## amorphous phase of In-Ga-Zn-O with 1:1:4 cation stoichiometry, O vacancy (charge +1; the missing O was bonded to 1 In and 2 Zn; nearest metals Zn at 1.8 Å, In at 1.9 Å, Zn at 1.9 Å, Zn at 2.9 Å and In at 3.0 Å)
HSE06 hybrid DFT results
remark: not checked against measurements; a learned potential made the glass
energy relative to the mean of the two neighbouring charge states (positive if this form is never stable): 0.79 eV

## non-crystalline In-Zn oxide of metal composition In:Zn = 1:5, O vacancy (charge +1; the missing O was bonded to 4 Zn; nearest metals Zn at 1.9 Å, Zn at 1.9 Å, Zn at 2.0 Å, Zn at 2.1 Å and Zn at 3.5 Å)
HSE06 hybrid DFT results
remark: not checked against measurements; a learned potential made the glass; it may ionize in a larger cell
energy relative to the mean of the two neighbouring charge states (positive if this form is never stable): 1.31 eV

## non-crystalline In-Zn oxide of metal composition In:Zn = 5:1, O vacancy (charge +1; the missing O was bonded to 3 In; nearest metals In at 2.0 Å, In at 2.0 Å, In at 2.3 Å, Zn at 3.4 Å and Zn at 3.5 Å)
HSE06 hybrid DFT results
remark: not checked against measurements; a learned potential made the glass; it may ionize in a larger cell
energy relative to the mean of the two neighbouring charge states (positive if this form is never stable): 0.77 eV

## amorphous phase of In-Ga-Zn-O with 1:3:2 cation stoichiometry, O vacancy (charge +1; the missing O was bonded to 2 In and 2 Zn; nearest metals In at 1.9 Å, In at 2.3 Å, Zn at 2.3 Å, Zn at 2.4 Å and Zn at 3.4 Å)
HSE06 hybrid DFT results
remark: not checked against measurements; a learned potential made the glass
energy relative to the mean of the two neighbouring charge states (positive if this form is never stable): 0.36 eV

## low-density non-crystalline InGaZnO4 (mass density 4.75 g/cm³), O vacancy (charge +1; the missing O was bonded to 1 In and 2 Ga; nearest metals In at 1.8 Å, Ga at 1.8 Å, Ga at 2.8 Å, Ga at 3.2 Å and Zn at 3.6 Å)
HSE06 hybrid DFT results
remark: not checked against measurements; a learned potential made the glass
energy relative to the mean of the two neighbouring charge states (positive if this form is never stable): 0.33 eV

## amorphous-phase In2O3, O vacancy holding one H (charge 0; as H on metal; the missing O was bonded to 3 In; nearest metals In at 2.1 Å, In at 2.5 Å, In at 2.5 Å, In at 3.3 Å and In at 3.6 Å)
HSE06 hybrid DFT results
remark: not checked against measurements; a learned potential made the glass; it may ionize in a larger cell
energy relative to the mean of the two neighbouring charge states (positive if this form is never stable): 0.94 eV

## amorphous phase of In-Ga-Zn-O with 3:1:1 cation stoichiometry, O vacancy (charge +1; the missing O was bonded to 2 In and 1 Ga; nearest metals In at 1.7 Å, Ga at 2.0 Å, In at 2.3 Å, In at 3.0 Å and In at 3.4 Å)
HSE06 hybrid DFT results
remark: not checked against measurements; a learned potential made the glass; it may ionize in a larger cell
energy relative to the mean of the two neighbouring charge states (positive if this form is never stable): 0.84 eV

## non-crystalline In-Zn oxide of metal composition In:Zn = 1:1, O vacancy (charge +1; the missing O was bonded to 1 In and 2 Zn; nearest metals Zn at 1.7 Å, Zn at 2.0 Å, In at 2.4 Å, In at 3.4 Å and Zn at 3.6 Å)
HSE06 hybrid DFT results
remark: not checked against measurements; a learned potential made the glass; the structure isn't a minimum in HSE06; it may ionize in a larger cell
energy relative to the mean of the two neighbouring charge states (positive if this form is never stable): 0.44 eV

## non-crystalline Ga-Zn oxide of metal composition Ga:Zn = 1:2, O vacancy (charge +1; the missing O was bonded to 1 Ga and 2 Zn; nearest metals Zn at 1.7 Å, Ga at 1.9 Å, Zn at 2.5 Å, Zn at 3.4 Å and Zn at 3.4 Å)
HSE06 hybrid DFT results
remark: not checked against measurements; a learned potential made the glass
energy relative to the mean of the two neighbouring charge states (positive if this form is never stable): 0.88 eV

## non-crystalline In-Ga oxide of metal composition In:Ga = 1:1, O vacancy (charge +1; the missing O was bonded to 1 In and 2 Ga; nearest metals Ga at 1.7 Å, Ga at 1.7 Å, In at 2.6 Å, In at 3.6 Å and In at 3.9 Å)
HSE06 hybrid DFT results
remark: not checked against measurements; a learned potential made the glass
energy relative to the mean of the two neighbouring charge states (positive if this form is never stable): 1.86 eV

## amorphous phase of In-Ga-Zn-O with 3:2:1 cation stoichiometry, O vacancy (charge +1; the missing O was bonded to 1 In, 1 Ga and 2 Zn; nearest metals Ga at 1.9 Å, Zn at 2.2 Å, Zn at 2.2 Å, In at 2.4 Å and In at 3.5 Å)
HSE06 hybrid DFT results
remark: not checked against measurements; a learned potential made the glass; it may ionize in a larger cell
energy relative to the mean of the two neighbouring charge states (positive if this form is never stable): 0.74 eV

## amorphous phase of In-Ga-Zn-O with 1:2:1 cation stoichiometry, O vacancy (charge +1; the missing O was bonded to 1 In and 2 Ga; nearest metals In at 1.7 Å, Ga at 2.0 Å, Ga at 2.0 Å, Ga at 3.6 Å and Ga at 3.8 Å)
HSE06 hybrid DFT results
remark: not checked against measurements; a learned potential made the glass
energy relative to the mean of the two neighbouring charge states (positive if this form is never stable): 0.73 eV

## non-crystalline In-Zn oxide of metal composition In:Zn = 1:3, O vacancy (charge +1; the missing O was bonded to 2 In and 2 Zn; nearest metals In at 2.0 Å, Zn at 2.4 Å, In at 2.5 Å, Zn at 2.7 Å and Zn at 2.8 Å)
HSE06 hybrid DFT results
remark: not checked against measurements; a learned potential made the glass; it may ionize in a larger cell
energy relative to the mean of the two neighbouring charge states (positive if this form is never stable): 0.94 eV

## amorphous phase of In-Ga-Zn-O with 1:4:1 cation stoichiometry, O vacancy holding one H (charge 0; as H on metal; the missing O was bonded to 2 Ga; nearest metals Ga at 1.8 Å, Ga at 2.5 Å, Zn at 2.7 Å, Ga at 2.8 Å and Zn at 3.0 Å)
HSE06 hybrid DFT results
remark: not checked against measurements; a learned potential made the glass
energy relative to the mean of the two neighbouring charge states (positive if this form is never stable): 1.32 eV

## amorphous In-Ga-Zn oxide (In:Ga:Zn = 1:3:6), O vacancy holding one H (charge 0; as H on metal; the missing O was bonded to 1 Ga and 2 Zn; nearest metals Ga at 1.7 Å, Zn at 1.8 Å, Zn at 2.2 Å, Zn at 2.6 Å and Ga at 3.2 Å)
HSE06 hybrid DFT results
remark: not checked against measurements; a learned potential made the glass
energy relative to the mean of the two neighbouring charge states (positive if this form is never stable): 0.76 eV

## amorphous phase of In-Ga-Zn-O with 4:2:3 cation stoichiometry, O vacancy (charge +1; the missing O was bonded to 3 In; nearest metals In at 1.9 Å, In at 2.2 Å, In at 2.3 Å, Ga at 3.0 Å and Zn at 3.1 Å)
HSE06 hybrid DFT results
remark: not checked against measurements; a learned potential made the glass; it may ionize in a larger cell
energy relative to the mean of the two neighbouring charge states (positive if this form is never stable): 0.28 eV

## non-crystalline In-Ga oxide of metal composition In:Ga = 2:1, O vacancy (charge +1; the missing O was bonded to 1 In and 2 Ga; nearest metals Ga at 2.0 Å, In at 2.1 Å, Ga at 2.6 Å, Ga at 2.9 Å and In at 3.6 Å)
HSE06 hybrid DFT results
remark: not checked against measurements; a learned potential made the glass; the structure isn't a minimum in HSE06; it may ionize in a larger cell
energy relative to the mean of the two neighbouring charge states (positive if this form is never stable): 0.28 eV

## amorphous Ga-Zn oxide (Ga:Zn = 1:1), O vacancy (charge +1; the missing O was bonded to 2 Ga and 1 Zn; nearest metals Ga at 1.6 Å, Ga at 1.8 Å, Zn at 2.5 Å, Ga at 3.0 Å and Zn at 3.3 Å)
HSE06 hybrid DFT results
remark: not checked against measurements; a learned potential made the glass
energy relative to the mean of the two neighbouring charge states (positive if this form is never stable): 1.43 eV

## amorphous-phase Ga2O3, O vacancy (charge +1; the missing O was bonded to 2 Ga; nearest metals Ga at 1.9 Å, Ga at 2.9 Å, Ga at 3.1 Å, Ga at 3.4 Å and Ga at 3.5 Å)
HSE06 hybrid DFT results
remark: not checked against measurements; a learned potential made the glass
energy relative to the mean of the two neighbouring charge states (positive if this form is never stable): 0.51 eV

## non-crystalline Ga-Zn oxide of metal composition Ga:Zn = 2:1, O vacancy holding two H (charge +1; as two H on metals; the missing O was bonded to 2 Ga and 2 Zn; nearest metals Ga at 2.2 Å, Zn at 2.4 Å, Ga at 2.4 Å, Zn at 2.6 Å and Ga at 3.6 Å)
HSE06 hybrid DFT results
remark: not checked against measurements; a learned potential made the glass
energy relative to the mean of the two neighbouring charge states (positive if this form is never stable): 2.20 eV

## amorphous phase of In-Ga-Zn-O with 2:1:1 cation stoichiometry, O vacancy (charge +1; the missing O was bonded to 2 In and 1 Ga; nearest metals Ga at 1.8 Å, In at 2.1 Å, In at 2.4 Å, In at 2.8 Å and Ga at 3.4 Å)
HSE06 hybrid DFT results
remark: not checked against measurements; a learned potential made the glass
energy relative to the mean of the two neighbouring charge states (positive if this form is never stable): 0.72 eV

## amorphous phase of In-Ga-Zn-O with 2:1:2 cation stoichiometry, O vacancy (charge +1; the missing O was bonded to 2 In, 1 Ga and 1 Zn; nearest metals Ga at 1.8 Å, Zn at 1.9 Å, In at 2.7 Å, In at 2.7 Å and Zn at 3.3 Å)
HSE06 hybrid DFT results
remark: not checked against measurements; a learned potential made the glass
energy relative to the mean of the two neighbouring charge states (positive if this form is never stable): 0.71 eV

## non-crystalline Ga-Zn oxide of metal composition Ga:Zn = 5:1, O vacancy (charge +1; the missing O was bonded to 2 Ga and 1 Zn; nearest metals Ga at 1.5 Å, Zn at 2.3 Å, Ga at 2.4 Å, Ga at 3.0 Å and Zn at 3.5 Å)
HSE06 hybrid DFT results
remark: not checked against measurements; a learned potential made the glass
energy relative to the mean of the two neighbouring charge states (positive if this form is never stable): 0.75 eV

## amorphous In-Ga-Zn oxide (In:Ga:Zn = 5:1:3), O vacancy (charge +1; the missing O was bonded to 1 In, 1 Ga and 1 Zn; nearest metals Ga at 1.6 Å, Zn at 1.7 Å, In at 2.3 Å, Zn at 3.4 Å and In at 3.5 Å)
HSE06 hybrid DFT results
remark: not checked against measurements; a learned potential made the glass; it may ionize in a larger cell
energy relative to the mean of the two neighbouring charge states (positive if this form is never stable): 0.73 eV

## non-crystalline Ga-Zn oxide of metal composition Ga:Zn = 1:5, O vacancy (charge +1; the missing O was bonded to 1 Ga and 2 Zn; nearest metals Ga at 1.7 Å, Zn at 1.9 Å, Zn at 2.0 Å, Ga at 3.1 Å and Zn at 3.2 Å)
HSE06 hybrid DFT results
remark: not checked against measurements; a learned potential made the glass
energy relative to the mean of the two neighbouring charge states (positive if this form is never stable): 0.88 eV

## non-crystalline In-Ga oxide of metal composition In:Ga = 1:5, O vacancy (charge +1; the missing O was bonded to 1 In and 2 Ga; nearest metals Ga at 1.9 Å, In at 2.2 Å, Ga at 2.4 Å, Ga at 3.4 Å and Ga at 3.7 Å)
HSE06 hybrid DFT results
remark: not checked against measurements; a learned potential made the glass
energy relative to the mean of the two neighbouring charge states (positive if this form is never stable): 0.43 eV

## amorphous phase of In-Ga-Zn-O with 1:1:2 cation stoichiometry, O vacancy (charge +1; the missing O was bonded to 2 In, 1 Ga and 1 Zn; nearest metals Ga at 1.9 Å, In at 2.1 Å, Zn at 2.5 Å, In at 2.7 Å and Ga at 3.0 Å)
HSE06 hybrid DFT results
remark: not checked against measurements; a learned potential made the glass
energy relative to the mean of the two neighbouring charge states (positive if this form is never stable): 0.54 eV

## amorphous In-Ga-Zn oxide (In:Ga:Zn = 5:1:6), O vacancy (charge +1; the missing O was bonded to 2 In and 2 Zn; nearest metals In at 1.7 Å, In at 2.1 Å, Zn at 2.4 Å, Zn at 2.7 Å and Zn at 2.9 Å)
HSE06 hybrid DFT results
remark: not checked against measurements; a learned potential made the glass; it may ionize in a larger cell
energy relative to the mean of the two neighbouring charge states (positive if this form is never stable): 0.22 eV

## non-crystalline In-Ga oxide of metal composition In:Ga = 1:2, O vacancy (charge +1; the missing O was bonded to 1 In and 2 Ga; nearest metals In at 1.9 Å, Ga at 1.9 Å, Ga at 2.3 Å, Ga at 3.1 Å and Ga at 3.7 Å)
HSE06 hybrid DFT results
remark: not checked against measurements; a learned potential made the glass
energy relative to the mean of the two neighbouring charge states (positive if this form is never stable): 1.79 eV